r²SCAN predicts that MgFeIr6 [P4/mmm] has an elastic constant (C11) of 386 GPa, an elastic constant (C12) of 228 GPa, an elastic constant (C13) of 222 GPa, an elastic constant (C33) of 397 GPa, an elastic constant (C44) of 175 GPa and an elastic constant (C66) of 183 GPa.